Calculated properties

compound, space group, case, method, remark, result, observed
trigonal GeSi11, P31m, "substitutional Al impurity at the Si site (site 5 of 5), 1 in 66", MGGAC, -, calculated maximum gap around the Fermi energy 0.996 eV; calculated HOMO-LUMO gap 0.000 eV, -
InGaAl4As6, Cm, "neutral As vacancy (site 2 of 6), 36-atom cell", HSE06, -, calculated maximum gap around the Fermi energy 0.775 eV; calculated HOMO-LUMO gap 0.000 eV, -
K2CaSnO4, P2/m, "F substituting for O (next to 1 Ca and 2 Sn), 1 in 16", HSE06, -, calculated maximum gap around the Fermi energy 3.206 eV; calculated HOMO-LUMO gap 0.000 eV, -
orthorhombic Ag3PSe4, Pmn2_1, "substitutional Te impurity at the P site, 1 in 4", r2SCAN+rVV10, -, calculated maximum gap around the Fermi energy 1.045 eV; calculated HOMO-LUMO gap 0.000 eV, -
monoclinic Mg6W3O14N, Cm, close pair, PBE0, -, calculated maximum gap around the Fermi energy 2.638 eV; calculated HOMO-LUMO gap 2.638 eV, -
trigonal Sr2MgS3, P-3m1, -, HSE06, -, calculated maximum gap around the Fermi energy 3.467 eV; calculated HOMO-LUMO gap 3.467 eV, -
monoclinic Ga2AlP3, Pm, "substitutional Si impurity at the Al site (site 1 of 2), 1 in 4", r2SCAN+D3(BJ)-ATM, -, calculated maximum gap around the Fermi energy 1.607 eV; calculated HOMO-LUMO gap 0.000 eV, -
HfGe5N8, R-3m, "O substituting for N (next to 4 Ge), 1 in 16", PBEsol, -, calculated maximum gap around the Fermi energy 0.584 eV; calculated HOMO-LUMO gap 0.000 eV, -
monoclinic La2Y2Sc2O9, Cm, "substitutional Ti impurity at the Y site (5-fold site), 1 in 4", HSE06, -, calculated maximum gap around the Fermi energy 3.593 eV; calculated HOMO-LUMO gap 1.197 eV; net spin magnetization integrated over the cell 1 Bohr magnetons; largest on-site spin moment 0.070 Bohr magnetons, -
rhombohedral MgZn6Se5Te2, R3m, "substitutional Au impurity at the Zn site (site 2 of 6), 1 in 18", HSE06, "doubtful: a missing or small moment may come from starting with too little spin, or none", calculated maximum gap around the Fermi energy 0.669 eV; calculated HOMO-LUMO gap 0.000 eV; net spin magnetization integrated over the cell 0.000 Bohr magnetons; largest on-site spin moment 0.000 Bohr magnetons, -
monoclinic In3GaAl2P6, Pm, "neutral P vacancy (site 2 of 6), 24-atom cell", LAK, doubtful, calculated maximum gap around the Fermi energy 0.819 eV, -
Bi2STeI2, -, "neutral Bi vacancy (next to 3 I, 2 S and 1 Te) in a sheet, 36-atom cell", HSE06, -, calculated maximum gap around the Fermi energy 1.113 eV; calculated HOMO-LUMO gap 1.113 eV; net spin magnetization integrated over the cell 1 Bohr magnetons; largest on-site spin moment 0.346 Bohr magnetons, -
trigonal ordered WS1.5Se0.5, P3m1, -, GFN1-xTB (tight binding), doubtful: it relaxed to a cell whose proportions differ from the given one's by over 8%, calculated maximum gap around the Fermi energy 1.570 eV; calculated HOMO-LUMO gap 1.570 eV, -
orthorhombic LaYO3, Pnma, "substitutional Ba impurity at the Y site, 1 in 8", HSE06, -, calculated maximum gap around the Fermi energy 3.685 eV; calculated HOMO-LUMO gap 1.978 eV; net spin magnetization integrated over the cell 1 Bohr magnetons; largest on-site spin moment 0.502 Bohr magnetons, -
GeO2, Ima2, -, r2SCAN, -, calculated maximum gap around the Fermi energy 4.442 eV; calculated HOMO-LUMO gap 4.442 eV, GeO2 (amorphous): optical gap = 5.63 eV
6H-ZnS, P6_3mc, "substitutional Ge impurity at the S site (site 1 of 3), 1 in 24", HSE12s, doubtful, calculated maximum gap around the Fermi energy 1.056 eV; net spin magnetization integrated over the cell 0.500 Bohr magnetons; largest on-site spin moment 0.139 Bohr magnetons, "undoped ZnS (6H, P63mc): band gap = 3.84 eV"
orthorhombic CsPS3, Immm, "neutral S vacancy (4-fold site), 40-atom cell", r2SCAN, -, calculated maximum gap around the Fermi energy 2.258 eV; calculated HOMO-LUMO gap 2.258 eV, -
tetragonal CsRbNa2Se2, P4mm, "neutral Na-on-Rb antisite, 24-atom cell", HSE06, -, calculated maximum gap around the Fermi energy 2.704 eV; calculated HOMO-LUMO gap 2.704 eV, -
Cd4Hg2Se3Te3, Pm, -, HSE06, -, calculated maximum gap around the Fermi energy 0.603 eV; calculated HOMO-LUMO gap 0.603 eV, -
tetragonal K2NiBr5, I4mm, "substitutional Te impurity at the Br site (5-fold site), 1 in 20", HSE06, -, calculated maximum gap around the Fermi energy 0.595 eV; calculated HOMO-LUMO gap 0.538 eV; net spin magnetization integrated over the cell 3 Bohr magnetons; largest on-site spin moment 1.327 Bohr magnetons, -
rhombohedral HfTeH2, R3m, "substitutional Sb impurity at the Te site, 1 in 16", rev-vdW-DF2, -, calculated maximum gap around the Fermi energy 0.377 eV; calculated HOMO-LUMO gap 0.000 eV, -
wurtzite InSb, -, -, HSE06, -, calculated maximum gap around the Fermi energy 0.343 eV; calculated HOMO-LUMO gap 0.343 eV, "InSb (cubic, F-43m): band gap = 0.18 eV (300 K)"
Ba3In2O5Cl2, I4/mmm, "neutral Cl vacancy, 24-atom cell", PBEsol, -, calculated maximum gap around the Fermi energy 0.997 eV; calculated HOMO-LUMO gap 0.000 eV, -
tetragonal BeHgGeSe4, I-4, "substitutional Sb impurity at the Ge site, 1 in 5", RS-DDH, "doubtful: a hybrid seldom loses a moment, so this one has probably kept a false state from its start", calculated maximum gap around the Fermi energy 1.069 eV; calculated HOMO-LUMO gap 0.000 eV; net spin magnetization integrated over the cell 0.000 Bohr magnetons; largest on-site spin moment 0.000 Bohr magnetons, -